Calculated properties

When the S-Ba pair (S_O–Ba_Hf) in monoclinic hafnium(IV) oxide (P2_1/c, #14) (charge +1, spin 1/2, on the O site with 3 Hf at a mean 2.08 Å, about C1 symmetry, nucleus: S with 2 O at 1.66 to 2.02 Å, 3 Hf at 2.48 to 3.21 Å and 1 Ba at 2.84 Å, part of the defect and with the most spin) is calculated with r2SCAN on HSE06 geometries (remark: this charge is never the stable one; the sign means little, as η is near 1), the ³³S nuclear quadrupole coupling constant is -46.9 MHz.